Simulation summary

compound & space group & case & functional & remark & result \\
\hline
AlCd3GaO8Sn & Cm & -1% (010) biaxial strain & SCAN & doubtful & hole effective mass m_h* harmonically averaged over directions 2.547 m₀ \\
Sc2TaVO8 & I-4 & +1.5% biaxial strain in the (001) plane & DFT-PBEsol & doubtful & hole effective mass m_h* harmonically averaged over directions 2.064 m₀ \\
MgO4SiZn & I212121 & - & DFT-PBEsol & - & hole effective mass m_h* harmonically averaged over directions 3.040 m₀ \\
InLiO6P2 & C2 & - & DFT (LDA) & doubtful & hole effective mass m_h* harmonically averaged over directions 3.323 m₀ \\
HfO6Sr2Ti & Amm2 & +2% (001) biaxial strain, out-of-plane dimension fixed & DFT (LDA) & - & hole effective mass m_h* harmonically averaged over directions 1.605 m₀ \\
Sr3As4 & Fdd2 & on the lattice of Sr3P4 & DFT-PBEsol & - & hole effective mass m_h* harmonically averaged over directions 0.717 m₀ \\
GeO8Si2Zr & C2 & -4.5% (100) biaxial strain & GLLB-SC & doubtful & hole effective mass m_h* harmonically averaged over directions 3.754 m₀ \\
Br6PbTi & R3 & - & MS2 & - & hole effective mass m_h* harmonically averaged over directions 1.396 m₀ \\
AgBiCl4 & C2/m & - & PBE+D3(BJ) & doubtful & hole effective mass m_h* harmonically averaged over directions 1.961 m₀ \\
BGaPSb & P3m1 & - & PBEsol+D3(BJ) & - & hole effective mass m_h* harmonically averaged over directions 0.242 m₀ \\
SbScSeTe2 & - & ultrathin sheet, biaxial strain ε_∥ = +4% & DFT-PBEsol & - & hole effective mass m_h* harmonically averaged over directions 0.217 m₀; strain energy 22.56 meV atom⁻¹; average in-plane stress (tensile positive) 2.880 N/m \\
OP2Si2 & Cmc21 & - & DFT-PBE & - & hole effective mass m_h* harmonically averaged over directions 0.715 m₀ \\